Computed values

Formula & Space group & System & Theory & Remark & Ionization potential (IP) [eV] \\
\hline
TaTlRa$_{2}$O$_{6}$ (110) & Fm-3m & 6.0 Å film & HSE12s & - & 6.5 \\
BiCdCsBr$_{6}$ (11-20) & P312 & 14.5 Å film & MS1 & - & 7.0 \\
Sr2Zn3O5 & Immm & (010) surface, 8.4 Å film & r2SCAN & - & 4.5 \\
Zn$_{5}$S$_{4}$Se (100) & I-4m2 & 7.7 Å film & r2SCAN & - & 6.1 \\
NaSnF2Cl & P21/m & (001) surface, 7.7 Å film & vdW-DF3-opt2 & - & 6.2 \\
Pt$_{3}$V$_{2}$S$_{3}$Se$_{7}$ & Cm & two-dimensional crystal, 2 layers & r²SCAN+D3(BJ)-ATM & doubtful & 5.4 \\
Zn$_{2}$HgMg$_{2}$Se$_{5}$ (100) & I-4m2 & 8.3 Å film & HSE06 & - & 6.1 \\
Ca$_{2}$SiO$_{4}$ (010) & C2/c & 11.0 Å film & PBEsol & - & 6.5 \\
Pt$_{3}$VS$_{4}$Se$_{4}$ & Pm & two-dimensional crystal, 2 layers & r2SCAN & doubtful & 5.6 \\
BaCu2Se2 & Pnma & (001) surface, 5.3 Å film & PBEsol & - & 3.4 \\
CdPb$_{3}$SSe$_{3}$ & - & neutral Se$_{\mathrm{S}}$ center in a sheet, 32-atom cell & HSE06 & doubtful & 4.9 \\
Sn$_{3}$Se$_{3}$S & P2$_{1}$/m & two-dimensional crystal, 1 layer & r²SCAN+rVV10 & - & 5.0 \\
Ca$_{2}$SrO$_{3}$ (10-10) & P-3m1 & 12.0 Å film & TPSS & - & 2.7 \\
BiCuSrSe$_{3}$ (010) & P2$_{1}$/m & 6.1 Å film & r2SCAN & - & 4.5 \\
In$_{2}$TeSe & - & neutral Te$_{\mathrm{Se}}$ center in a sheet, 36-atom cell & r2SCAN & doubtful & 5.9 \\
ScAgSe2 & P212121 & (100) surface, 7.9 Å film & PBEsol & - & 5.7 \\